First-principles data

* cubic ordered InSb0.75As0.25 in P-43m, Ge substituting for In (GeIn): a hydrogen-like model (on r2SCAN+rVV10's band mass) (remark: a hydrogen-like estimate) HSE06-calculated depth ΔE of the deepest defect level from the closer of Ec and Ev 0.00 eV, EC − ED for Ge (HSE06) 0.00 eV
* (110)-oriented tetragonal KInTe2 surface in I4/mcm: r2SCAN γ_surf 0.20 J/m2
* ScWN3 in R3c, interstitial Na: r2SCAN V(host + one Na atom) − V(host) 15.9 Å³, total magnetic moment of the cell with one extra Na atom relative to the pristine cell 0.00 μ_B
* rhombohedral In3Se4 in R-3m: r2SCAN+rVV10 barrier height for layer gliding 1.62 meV/Å², sliding energy barrier (higher value if there are two interlayer gaps) 1.62 meV/Å²
* (111)-oriented cubic Sc2OsRh surface in Fm-3m: r2SCAN γ_surf 2.14 J/m2
* tetragonal AgCuCdSiTe4 in I-4: r2SCAN+rVV10 heat of formation -0.19 eV atom⁻¹
* (101)-oriented D022 NbAl3 surface in I4/mmm: r2SCAN γ_surf 2.10 J/m2
* tetragonal MoBe4 in I4/mmm: r2SCAN mean atomic volume 9.2 Å^3/atom
* In12V3TcO28 in Imm2: r2SCAN heat of formation -1.94 eV atom⁻¹
* tetragonal LiCd2GaTe4 in I-4: r2SCAN+rVV10 mean atomic volume 31.7 Å^3/atom
* 2H-SiC in P63mc, Cu on Si's site: r2SCAN, against HSE06's band edges acceptor level position above Ev 1.43 eV, depth of the deepest CTL from the closest band edge 1.43 eV
* (31-2)-oriented monoclinic HfTi4N4 surface in C2/m: RPBE (remark: on (31−2), next to Ti) RPBE activation energy for N2* dissociation 0.76 eV, RPBE energy of N2 fragments coadsorbed on neighboring sites -1.00 eV
* cubic ordered Mg0.125Cd0.875Te in F-43m, Cr substituting for Cd (CrCd): the study of a defect in HSE06 (with r2SCAN+rVV10's lattice and size correction) EC − ED (HSE06) 1.62 eV, HSE06 defect acceptor level above the VBM 1.44 eV, HSE06-calculated depth ΔE of the deepest defect level from the closer of Ec and Ev 0.32 eV
* ZrNbGe in I4/mmm: r2SCAN ρ_calc 7.63 g/cm^3, ΔE vs. competing phases -62 meV per atom, cohesive energy per atom 6.11 eV atom⁻¹, total DOS at the Fermi energy 0.45 per eV per atom
* tetragonal LuTiSb in I4/mmm: r2SCAN heat of formation -0.79 eV atom⁻¹
* monoclinic W15IrB16 in C2: r2SCAN mean atomic volume 10.3 Å^3/atom